Calculated properties

At the dielectric-dependent range-separated hybrid r²SCAN level, Mo on S's site beside a vacancy of S across the layer in free-standing monolayer 2H-MoS2 shows a stable charge state at midgap Fermi level of 0.00 e, a largest stable q (signed) of 1 e and a most negative stable charge state of -1 e.
According to r²SCAN+rVV10, substitutional V on the Mo site in freestanding monolayer 2H-MoTe2 has a stable charge state at midgap Fermi level of -1 e.
According to dielectric-dependent range-separated hybrid r²SCAN, Nb on W's site beside N on Se's site in free-standing monolayer 2H-WSe2 has a stable charge state at midgap Fermi level of -1 e, a largest stable q (signed) of 0.00 e and a most negative stable charge state of -2 e.
According to r²SCAN+rVV10, substitutional Sn on the Ga site in freestanding GaSe monolayer has a stable charge state at midgap Fermi level of 1 e.
At the dielectric-dependent range-separated hybrid r²SCAN level, a pair of adjacent Se vacancies in the same atomic plane of a freestanding 2H-MoSe2 monolayer shows a stable charge state at midgap Fermi level of 0.00 e, a largest stable q (signed) of 0.00 e and a most negative stable charge state of -1 e.
At the hybrid DFT (HSE06) level, WS2 (2H, freestanding monolayer, 2% biaxial compression) with W in place of one S atom shows a stable charge state at midgap Fermi level of 0.00 e, a largest stable q (signed) of 1 e and a most negative stable charge state of -1 e.
At the hybrid DFT (HSE06) level, P on Sb's site in free-standing monolayer antimonene (buckled honeycomb) shows a stable charge state at midgap Fermi level of 0.00 e and an only stable charge state of 0.00 e.
At the dielectric-dependent range-separated hybrid r²SCAN level, substitutional defect P_Se in an unsupported 1T-SnSe2 sheet one monolayer thick shows a stable charge state at midgap Fermi level of 1 e, a largest stable q (signed) of 1 e and a most negative stable charge state of -1 e.
According to rev-vdW-DF2, Cl on Se's site in free-standing monolayer 1T-HfSe2 has a stable charge state at midgap Fermi level of 1 e.
According to r²SCAN+rVV10, substitutional defect Mo_Zr in an unsupported 1T-ZrSe2 sheet one monolayer thick has a stable charge state at midgap Fermi level of -1 e.
At the dielectric-dependent range-separated hybrid r²SCAN level, Te_P substitutional impurity in free-standing 2D black phosphorus (phosphorene) shows a stable charge state at midgap Fermi level of 0.00 e, a largest stable q (signed) of 1 e and a most negative stable charge state of -1 e.
At the dielectric-dependent range-separated hybrid r²SCAN level, Co on Pt's site in free-standing monolayer 1T-PtS2 (remark: a charge is only barely stable) shows a stable charge state at midgap Fermi level of -1 e, a largest stable q (signed) of 1 e and a most negative stable charge state of -1 e.
At the hybrid DFT (HSE06) level, substitutional defect Pt_Se in an unsupported 1T-PtSe2 sheet one monolayer thick shows a stable charge state at midgap Fermi level of 0.00 e and an only stable charge state of 0.00 e.
At the hybrid DFT (HSE06) level, Ge on S's site in free-standing monolayer 1T-SnS2 (remark: a further charge may be stable) shows a stable charge state at midgap Fermi level of 0.00 e, a largest stable q (signed) of 2 e and a most negative stable charge state of -1 e.
At the rev-vdW-DF2 level, isolated Pt adatom on an unsupported hBN monolayer shows a stable charge state at midgap Fermi level of 0.00 e.
According to hybrid DFT (HSE06), an adatom of Cl on free-standing monolayer GaS has a stable charge state at midgap Fermi level of 0.00 e, a largest stable q (signed) of 1 e and a most negative stable charge state of -1 e.
At the rev-vdW-DF2 level, a freestanding GaTe monolayer with two adjacent Te vacancies in the same Te plane shows a stable charge state at midgap Fermi level of 0.00 e.
According to rev-vdW-DF2, H_i (within the layer) in free-standing single-layer InSe has a stable charge state at midgap Fermi level of 1 e.
According to r²SCAN+rVV10, an adatom of Au on the S face on free-standing monolayer WSSe (Janus 2H) has a stable charge state at midgap Fermi level of 0.00 e.
According to hybrid DFT (HSE06), an adatom of K on free-standing monolayer 1T-HfS2 has a stable charge state at midgap Fermi level of 1 e, a largest stable q (signed) of 1 e and a most negative stable charge state of 0.00 e.